We ran TASK on an O vacancy plus added SH near the interface between amorphous SiO₂ and the amorphous InGaZnO₄ beneath it (distance from interface 1 into the amorphous InGaZnO₄: 1.3 Å) (remark: one site in one model; a metastable level in HSE06; the passivant doesn't stay bonded at the defect; includes a wider rearrangement of the stack; the same calculation in HSE06 missed its lab check) and found that its E_t − E_v (+3/+2), a-InGaZnO₄ is 1.36 eV.